First-principles data

LAK on r2SCAN geometries run on amorphous InGaZnO_x (In/Ga/Zn molar ratio 2/1/2), In atom (bonded to 6 O; 3.46 Å from the defect) at interstitial H (charge -1; as H on metal; nearest metals Ga at 1.6 Å, Ga at 1.9 Å, Zn at 3.1 Å, In at 3.1 Å and Ga at 3.4 Å) (remark: such values missed their lab check, which had only other elements; a learned potential made the glass; usually not the lowest form at this charge; includes a lasting rearrangement of the glass) finished: nuclear quadrupole interaction constant C_Q(¹¹⁵In) = 80 MHz